DFT results

With SCAN0, we obtain for YSH [P6₃/mmc, #194] (+1% biaxial strain parallel to (112̄0)) a computed E_gap of 3.93 eV.